Within PBEsol, tetragonal MoNi$_5$Al$_4$ (P4/mmm) (+1.5% (001) biaxial strain) is found to have an atomic volume of 12.0 Å^3/atom.

monoclinic WRu$_3$O$_8$ (C2/m) (at 5 gigapascals) was studied in LDA, where its atomic volume equals 10.2 Å^3/atom.

tetragonal Pd$_2$Ag (I4/mmm) was studied in EAM (force field), where its atomic volume equals 15.4 Å^3/atom.

trigonal Sr$_2$MgH$_6$ (P-3m1) (uniaxial strain ∥ [11-20]: +1%) was studied in PBEsol, where its atomic volume equals 11.8 Å^3/atom.

Within PET-MAD-S 1.6 (machine-learned potential), trigonal Al$_3$P$_2$As (P3m1) (at 2 gigapascals) is found to have an atomic volume of 20.8 Å^3/atom.

Within HSE06, monoclinic Y$_4$Co$_4$InGa (C2) (FM) (remark: doubtful) is found to have an atomic volume of 20.9 Å^3/atom.

Within HSE06+D3, rhombohedral TiSn$_2$S$_3$Se$_3$ (R3) (uniaxial strain ∥ [11-20]: +1%) is found to have an atomic volume of 24.2 Å^3/atom.

Within PBEsol, GeBi3O7 (C2221) is found to have an atomic volume of 13.6 Å^3/atom.